{"compound": "zinc-blende gallium(III) arsenide", "space_group": "#216", "system": "Ti interstitial defect, charge +1, spin 3/2, about Td symmetry, nucleus: As with 4 Ga at 2.39 to 2.46 Å, 5.02 Å from the atom with the most spin, mean of 4 alike", "method": "r2SCAN on HSE06 geometries", "⁷⁵As nuclear quadrupole coupling constant [MHz]": 35.4, "net unpaired spin inside the atomic Voronoi polyhedron [electrons]": -0.004}